DFT results

At the r2SCAN with HSE06 band edges level, a Mg-for-Ga substitution in luzonite Ga₀.₇₅Al₀.₂₅As (in the growth environment that most promotes this defect) shows an energy of defect formation with the Fermi level at the gap centre of 0.33 eV.
According to r2SCAN+rVV10 with HSE06 band edges, antisite Cs on the Ag sublattice in CsAgHfTe₃ (P2₁/m, No. 11) (in the growth environment that most promotes this defect) has an energy of defect formation with the Fermi level at the gap centre of 2.79 eV.
According to r2SCAN with HSE06 band edges, an O interstitial in Ti₃GeO₈ (C222, No. 21) (in the growth environment that most promotes this defect) has an energy of defect formation with the Fermi level at the gap centre of 2.78 eV.
According to r2SCAN with HSE06 band edges, Ga on Cu's site in Cu2GaAlSe4 (I-42m) (in the growth that favours it most) (remark: further charges may be stable) has an energy of defect formation with the Fermi level at the gap centre of 1.18 eV.
At the r2SCAN with HSE06 band edges level, O on N's site in Ga3AlN4 (P-43m) (in the growth that favours it most) shows an energy of defect formation with the Fermi level at the gap centre of 0.26 eV.
According to r2SCAN with HSE06 band edges, Sb on Ge's site in TiGeO4 (Cmmm) (in the growth that favours it most) (remark: further charges may be stable) has an energy of defect formation with the Fermi level at the gap centre of -0.98 eV.
At the r2SCAN with HSE06 band edges level, Li on Mg's site in Cs4Mg3H10 (Cmce) (site 4a at 0 0 0, in equilibrium with the phases into which the crystal would decompose) shows an energy of defect formation with the Fermi level at the gap centre of 1.34 eV.
At the r2SCAN with HSE06 band edges level, antisite Zn on the Ba sublattice in BaZnP₂O₇ (P1̄, No. 2) (in the growth environment that most promotes this defect) shows an energy of defect formation with the Fermi level at the gap centre of 1.65 eV.
At the r2SCAN with HSE06 band edges level, a Mg monovacancy in Ba₂MgB₆O₁₂ (R3̄, No. 148) (in the growth environment that most promotes this defect) shows an energy of defect formation with the Fermi level at the gap centre of 1.98 eV.
At the r2SCAN with HSE06 band edges level, antisite Si on the Be sublattice in chalcopyrite BeSiN₂ (in the growth environment that most promotes this defect) (remark: further charges may be stable) shows an energy of defect formation with the Fermi level at the gap centre of -0.34 eV.
At the r2SCAN+rVV10 with HSE06 band edges level, a Br monovacancy in GaPoBr (P2₁/c, No. 14) (in the growth environment that most promotes this defect) shows an energy of defect formation with the Fermi level at the gap centre of 1.31 eV.
At the r2SCAN with HSE06 band edges level, a S interstitial in K₂Ag₄S₃ (C2/m, No. 12) (in the growth environment that most promotes this defect) (remark: further charges may be stable) shows an energy of defect formation with the Fermi level at the gap centre of 0.87 eV.